Calculated properties

- Sb substituting for Si at the coincidence interface of Pnma NiSi(010) with Ta-terminated WC-type TaN(0001), substituting on the most compressed Si site, one solute atom per 1.42 nm², matched at 5:19 surface cells, rotated by 7.4°, TaN strained by 3.5% and -3%: r2SCAN (remark: not checked against measurements; an idealized interface, with no sites tried inside the TaN) segregation energy E_seg (zero: solute substituting in bulk NiSi, negative: bound) 0.63 eV
- Mg_Ni at the (011) twin boundary of MnP-type NiSi, substituting on the most compressed Ni site, one solute atom per 0.66 nm²: r2SCAN (remark: not checked against measurements) segregation energy E_seg (zero: solute substituting in bulk NiSi, negative: bound) 0.24 eV